Computed values

Formula	Case	Method	Remark	Enthalpy at 298 K relative to the separated reactants [kJ/mol]
the reactant complex of the gas-phase reaction Si(CH3)2(N(CH3)2)2 + Si(NH2)(OSiH3)3 → Si(CH3)2(N(CH3)2)(NHSi(OSiH3)3) + HN(CH3)2	singlet; second reactant: a molecular model of an amino group on oxide; surface modeled: silicon oxynitride	PBE0-D3(BJ)//ωB97X-D3(BJ)	not checked against measurements	-33.1
an intermediate of the gas-phase ligand exchange ScBr3 + Al(CH3)2Cl → ScBr2Cl + Al(CH3)2Br	singlet, with both the old and the new bonds	ωB97M-V//ωB97X-D3(BJ)	not checked against measurements	-162.8
intermediate of the gas-phase oxidative addition Ir(MeCp) + CH4 → IrH(MeCp)(CH3)	spin multiplicity 3, containing both old and new bonds	r2SCAN-D4//ωB97X-D3(BJ)	not checked against measurements; strong spin-orbit coupling is left out	-76.2
reactant complex of the gas-phase protolysis Rh(cod)Cp + HCOOH → Rh(HCOO)(cod) + CpH	singlet; cod: 1,5-cyclooctadiene	PBE0-D3(BJ)//ωB97X-D3(BJ)	not checked against measurements	-32.5
reactant complex of the gas-phase abstraction Ir(MeCp)(chd) + O → Ir(cyclo[C(CH2)CHCHCHCH])(chd) + OH	triplet; chd: 1,3-cyclohexadiene	PW6B95-D3(BJ)//ωB97X-D3(BJ)	not checked against measurements	-127.2
CoCl(CO)₃···SiH₂ClCH₂CHCH₂ product complex formed by gas-phase ligand exchange between Co(CH₂CHCH₂)(CO)₃ and SiH₂Cl₂	multiplicity = 1	r2SCAN-D4//ωB97X-D3(BJ)	not checked against measurements	40.8
reactant complex of the gas-phase abstraction Cu(iPr-amd) + OH → Cu(CH3CH(CH2)NC(CH3)NCH(CH3)CH3) + H2O	doublet; iPr-amd: N,N'-diisopropylacetamidinate	ωB97M-V//ωB97X-D3(BJ)	not checked against measurements	-281.5
reactant complex of the gas-phase ligand exchange Ni(CH2CHCH2)Cp + Al(CH3)3 → Ni(CH2CHCH2)(CH3) + Al(CH3)2Cp	multiplicity = 1	PW6B95-D3(BJ)//ωB97X-D3(BJ)	not checked against measurements	-34.6
reactant complex of the gas-phase abstraction Ru(EtCp)2 + CH3 → Ru(cyclo[C(CHCH3)CHCHCHCH])(EtCp) + CH4	in the doublet electronic state	PW6B95-D3(BJ)//ωB97X-D3(BJ)	not checked against measurements	-5.9
reactant complex of the gas-phase abstraction Rh(acac)(cod) + H → Rh(CH3C(O)CHC(CH2)O)(cod) + H2	doublet; acac: acetylacetonate, cod: 1,5-cyclooctadiene	r2SCAN-D4//ωB97X-D3(BJ)	not checked against measurements	-102.7
reactant complex of the gas-phase reaction Ru(cymene) + Si(OH)4 → RuH(OSi(OH)3)(cymene)	triplet; second reactant: a molecular model of a silanol, in a model with no Si-H; surface modeled: silica; cymene: p-cymene	ωB97M-V//ωB97X-D3(BJ) (ωB97X-V for some structures)	not checked against measurements	-73.1
the reactant complex of the gas-phase reaction Al(CH3CH(CH3)O)(CH3)2 + Si(OH)2(OSiH3)2 → Al(OSi(OH)(OSiH3)2)(CH3)2 + CH3CH(CH3)OH	singlet; second reactant: a molecular model of a geminal silanol; surface modeled: silica	r2SCAN-D4//ωB97X-D3(BJ)	not checked against measurements	-110.6
reactant complex of the gas-phase insertion Al(CH3CH(CH3)O)(CH3)2 + SiCl2 → Al(CH3CH(CH3)O)(SiCl2CH3)(CH3)	multiplicity = 1	r2SCAN-D4//ωB97X-D3(BJ)	not checked against measurements	-70.4
reactant complex of the gas-phase reaction Al(CH3CH(CH3)O)(CH3)2 + HOSiH2OSiH2OH → Al(OSiH2OSiH2OH)(CH3CH(CH3)O)(CH3) + CH4	singlet; path: direct proton transfer from the second OH; second reactant: a molecular model of a pair of neighbouring silanols; surface modeled: silica	ωB97M-V//ωB97X-D3(BJ)	not checked against measurements	-121.6
SiH₂ClI···AlClI₂ product complex formed by gas-phase ligand exchange between SiH₂Cl₂ and AlI₃	multiplicity = 1	PW6B95-D3(BJ)//ωB97X-D3(BJ)	not checked against measurements	-39.3
Nb(C₂H₅)Cl₄···Zn(C₂H₅)Cl product complex formed by gas-phase ligand exchange between NbCl₅ and Zn(C₂H₅)₂	multiplicity = 1	r2SCAN-D4//ωB97X-D3(BJ)	not checked against measurements	-104.6
reactant complex of the gas-phase ligand exchange Pt(MeCp)(CH3)3 + AlCl3 → Pt(MeCp)(CH3)2Cl + Al(CH3)Cl2	multiplicity = 1	PW6B95-D3(BJ)//ωB97X-D3(BJ)	not checked against measurements	-56.6
pre-reactive complex for the oxidative addition reaction Ru(CO)₃ + H₂O → RuH(OH)(CO)₃ in the gas phase	multiplicity = 1	r2SCAN-D4//ωB97X-D3(BJ)	not checked against measurements	-100.7
product complex of the gas-phase silylation Ir(C2H4)2Cp + SiH4 → Ir(C2H4)2(SiH3) + CpH	multiplicity = 1	PBE0-D3(BJ)//ωB97X-D3(BJ)	not checked against measurements	-32.4
reactant complex of the gas-phase reaction Hf(N(CH3)2)3Cp + cyclo[NHSiH2NHSiH2] → Hf(cyclo[NSiH2NHSiH2])(N(CH3)2)2Cp + HN(CH3)2	singlet; second reactant: a molecular model of a silazane ring of two Si; surface modeled: silicon nitride	r2SCAN-D4//ωB97X-D3(BJ)	not checked against measurements; a structure keeps a stray imaginary mode	-39.4
the product complex of the gas-phase ligand exchange Ni(CH2CHCH2)Cp + AlH3 → NiH(CH2CHCH2) + AlH2Cp	singlet	PBE0-D3(BJ)//ωB97X-D3(BJ)	not checked against measurements	-123.4
the reactant complex of the gas-phase oxidative addition Ru(CH3)Cp(CO) + HCl → RuH(CH3)CpCl(CO)	singlet	PW6B95-D3(BJ)//ωB97X-D3(BJ)	not checked against measurements	-44.6
MoHI₃···Al(CH₃)₂I product complex formed by gas-phase ligand exchange between MoI₄ and AlH(CH₃)₂	multiplicity = 3	ωB97M-V//ωB97X-D3(BJ)	not checked against measurements	-120.1
prereaction complex for the addition WOCl₄(g) + CH₃OH(g) → W(CH₃O)(OH)Cl₄(g)	multiplicity = 1	PW6B95-D3(BJ)//ωB97X-D3(BJ)	not checked against measurements	-69.3